First-principles data

[HSE06] Zn4MgS4Se in R3m, +3% biaxial (0001) strain at constant perpendicular cell length: calculated band gap = 2.6 eV
[HSE06] Si3Ge2Sn in I-4m2, +2.4% uniaxial strain along [001]: calculated band gap = 0.8 eV
[DD-r²SCANH] RbLi2F3 in I4/mmm: calculated band gap = 13.2 eV
[r²SCAN+SOC] Sn2CdZnBa2 in C2/m: calculated band gap = 0.0 eV